Simulation summary

Mn3FeGa4 (P4/mmm, tetragonal), (104) slab by r2SCAN -> surface energy per unit area 1.1 J m⁻²
Sr2CaWO6 (P21/c, monoclinic), (100) slab by r2SCAN -> surface energy per unit area 1.2 J m⁻²
Cu3Ag4 (I4/mmm, tetragonal), (110) slab by r2SCAN -> surface energy per unit area 1.2 J m⁻²
BaCuAs2 (Cmcm), (131) surface by r²SCAN+rVV10 -> surface energy per unit area 0.7 J m⁻²